Computed values

* SiH3SiH2 adsorbed at 0.7 iPr-DAD nm⁻² precoverage on the Si-terminated CoSi2(111) surface, 1.49 nm² cell, iPr-dad: 1,4-diisopropyl-1,4-diazabutadiene: rev-vdW-DF2 shortest Si–Co bond length between adsorbate and surface 2.36 Å, d_min(Si_ads-Si_surf) 2.84 Å, maximum Si–H bond distance in the adsorbate 1.52 Å, d(Si–Si) in the adsorbate 2.38 Å